First-principles data

Crystal & System & Theory & Remark & Difference in vacancy-mediated diffusion activation energy from Ni self-diffusion, taken as barrier difference less vacancy binding energy [eV] \\
\hline
Zn_Ni substitutional defect in amorphous Ni$_{50}$Ta$_{50}$ & unweighted average over sites & r2SCAN & this method missed its lab check; a learned potential made the glass; only 2 sites gave a value; sites were chosen for an easy hop of the host's atom & 0.04 \\
Nb on Ni's site in amorphous Ni50Ta50 & mean over sites & PBEsol on r2SCAN geometries & the same calculation in r2SCAN missed its lab check; a learned potential made the glass; some hops end in hardly any well; only 1 site gave a value; sites were chosen for an easy hop of the host's atom & 0.50 \\
Nb_Ni substitutional defect in amorphous Ni$_{55}$W$_{45}$ & unweighted average over sites & r2SCAN & this method missed its lab check; a learned potential made the glass; only 1 site gave a value; sites were chosen for an easy hop of the host's atom & -0.94 \\